At the DFT (r2SCAN) level, AlFeGd3S7 (space group No. 173) (remark: without LO-TO splitting) shows a highest-frequency Γ mode without LO–TO splitting of 481 cm^-1.